{"formula": "zincblende SiGe", "case": "Fe interstitial, an ordered alloy, charge +1, spin 3/2, about C3v symmetry, nucleus: Si with 4 Ge at 2.40 Å, 4.62 Å from the atom with the most spin, mean of 3 alike", "xc": "HSE06", "remark": "the isotropic part lacks core polarization", "²⁹Si isotropic hf coupling (Axx + Ayy + Azz)/3 [MHz]": -2.23, "axial component b of the ²⁹Si hyperfine tensor (A∥ = a + 2b) [MHz]": -0.31}
{"formula": "low quartz (SiO2)", "case": "Ir incorporated on the Si sublattice, charge -3, spin 1, about C1 symmetry, nucleus: Si with 4 O at 1.56 to 1.65 Å, 3.36 Å from the atom with the most spin", "xc": "r2SCAN on HSE06 geometries", "remark": "the ground state is unsure; the isotropic part lacks core polarization", "²⁹Si isotropic hf coupling (Axx + Ayy + Azz)/3 [MHz]": -5.99, "axial component b of the ²⁹Si hyperfine tensor (A∥ = a + 2b) [MHz]": -1.09}
{"formula": "β-Si3N4", "case": "pair made of P incorporated on the Si sublattice and P incorporated on the Si sublattice, charge -1, spin 1/2, about C1 symmetry, nucleus: Si with 4 N at 1.72 to 1.74 Å, 2.59 Å from the atom with the most spin", "xc": "PBEsol on HSE06 geometries", "remark": "this charge is never the stable one; the isotropic part lacks core polarization", "²⁹Si isotropic hf coupling (Axx + Ayy + Azz)/3 [MHz]": -15.1, "axial component b of the ²⁹Si hyperfine tensor (A∥ = a + 2b) [MHz]": -2.45}
{"formula": "Si2N2O", "sg": "Cmc21", "case": "C on N's site next to a vacancy of O, charge 0, spin 1/2, about C1 symmetry, nucleus: Si with 1 O at 1.63 Å, 2 N at 1.72 to 1.73 Å and 1 C at 1.81 Å, 1.81 Å from the atom with the most spin", "xc": "HSE06", "remark": "the isotropic part lacks core polarization", "²⁹Si isotropic hf coupling (Axx + Ayy + Azz)/3 [MHz]": 35.2, "axial component b of the ²⁹Si hyperfine tensor (A∥ = a + 2b) [MHz]": -1.23}
{"formula": "diamond cubic Si", "sg": "Fd-3m, No. 227", "case": "substitutional Co, charge -2, spin 3/2, about Td symmetry, nucleus: Si with 1 Co at 2.31 Å and 3 Si at 2.34 to 2.35 Å, 2.31 Å from the atom with the most spin, mean of 4 alike", "xc": "r2SCAN on HSE06 geometries", "remark": "sensitive to the k-mesh; rough, as it's sensitive to the k-mesh; the isotropic part lacks core polarization", "²⁹Si isotropic hf coupling (Axx + Ayy + Azz)/3 [MHz]": -8.64, "axial component b of the ²⁹Si hyperfine tensor (A∥ = a + 2b) [MHz]": -2.83}
{"formula": "3C-SiC", "sg": "F-43m, No. 216", "case": "pair made of a Si vacancy and a H interstitial, 3C polytype, charge -1, spin 1, about C3v symmetry, nucleus: Si with 4 C at 1.83 to 1.91 Å, 1.83 Å from the atom with the most spin, mean of 3 alike", "xc": "DD-PBE0 on HSE06 geometries", "remark": "the isotropic part lacks core polarization", "²⁹Si isotropic hf coupling (Axx + Ayy + Azz)/3 [MHz]": 11.7, "axial component b of the ²⁹Si hyperfine tensor (A∥ = a + 2b) [MHz]": 0.07}